First-principles data

According to vdW-DF2, Hf4N4At3Br (Fmm2, No. 42) has an electron effective mass of 0.48 m_e.
According to WC, Al3GaP3N (Pmm2, No. 25) has an electron effective mass of 0.19 m_e.
According to DFT-HSE06, MgCu2GeSe4 (I-42m, No. 121) has an electron effective mass of 0.15 m_e.
According to DFT-HSE06, the scandium aluminum indium selenide Sc2AlIn3Se6 (Cm, No. 8) (remark: doubtful: the cells may differ in a second way, such as a distortion that only some of them made, so their differences needn't come from the stated change) has an electron effective mass of 0.66 m_e.
According to DFT-PBEsol, InCd2KTe3Se (Cm, No. 8) has an electron effective mass of 0.10 m_e.
According to r2SCAN+D3(BJ)+SOC, AgGaSTe (Cc) has an electron effective mass of 0.13 m_e.
At the HSEsol+SOC level, the francium zinc fluoride Fr2ZnF4 (I4/mmm, No. 139) shows an electron effective mass of 0.35 m_e.
At the DFT-r2SCAN level, LaTiBiO6 (P312) shows an electron effective mass of 0.64 m_e.
According to DFT-r2SCAN, CuCs5O2Te (P4/mmm, No. 123) has an electron effective mass of 0.57 m_e.
According to DFT-r2SCAN, ZnCdMgTeSe2 (C2, No. 5) has an electron effective mass of 0.14 m_e.
At the N12-SX level, BiNaRbKF6 (F-43m, No. 216) shows an electron effective mass of 1.34 m_e.
According to DFT-PBEsol, Ca4ZnO5 (I4) has an electron effective mass of 0.41 m_e.
At the DFT-HSE06 level, SbInS3 (R3c, No. 161) shows an electron effective mass of 1.35 m_e.
According to DFT-r2SCAN, the vanadium molybdenum fluoride VMoF6 (R-3, No. 148) (remark: doubtful) has an electron effective mass of 2.44 m_e.
At the DFT-r2SCAN level, Zr2S3Se (P-3m1, No. 164) shows an electron effective mass of 0.52 m_e.
According to r2SCAN+SOC, the barium calcium nitride BaCaN12 (Pm, No. 6) has an electron effective mass of 1.93 m_e.
According to rVV10, W2CrSe4Te2 (P3m1) (remark: not the ground state; doubtful) has an electron effective mass of 1.75 m_e.
According to optB88-vdW, KH2I (Pmmn) has an electron effective mass of 0.44 m_e.
At the SOGGA level, Ac2SrS2H4 (I4/mmm, No. 139) shows an electron effective mass of 0.75 m_e.
At the HISS level, Bi4As2TeSe3 (Cm, No. 8) (remark: doubtful) shows an electron effective mass of 0.23 m_e.
According to DFT-PBEsol, NaPt2S3 (R-3m) has an electron effective mass of 0.41 m_e.
According to DFT-HSE06, Zr2Ru3Sn (P-3m1) has an electron effective mass of 0.34 m_e.
At the WC level, the magnesium titanium oxide MgTiO3 (Cmc21, No. 36) (remark: doubtful) shows an electron effective mass of 2.04 m_e.
At the DFT-r2SCAN level, Cs2AsOF5 (I4mm) shows an electron effective mass of 0.80 m_e.